Task: estimate the PET-MAD-S 1.6 (machine-learned potential) result for Pb2Ge2SeSTe2 (space group Pm) (remark: doubtful: the cells may differ in a second way, such as a distortion that only some of them made, so their differences needn't come from the stated change).
Answer: lowest optical-branch frequency at the BZ center (negative for an imaginary mode) 40.86 cm⁻¹

Q: What does PBEsol give for Sc3GaN4 (space group Pmmn)?
A: The lowest optical-branch frequency at the BZ center (negative for an imaginary mode) is -38.99 cm⁻¹.

Task: estimate the PBEsol result for orthorhombic HfAu4Al (space group Cmmm).
Answer: lowest optical-branch frequency at the BZ center (negative for an imaginary mode) 28.64 cm⁻¹, e-ph coupling constant 0.199 and electronic mean free path at T = 300 K 22.38 nm

Task: estimate the PBEsol result for tetragonal Nb2WMo2 (space group I4/mmm).
Answer: lowest optical-branch frequency at the BZ center (negative for an imaginary mode) 108.6 cm⁻¹, basal-plane ρe-ph at 300 K 4.652 μΩ cm, ρc (phonon-limited, 300 K) 5.869 μΩ cm, e-ph coupling constant 0.283 and electronic mean free path at T = 300 K 15.87 nm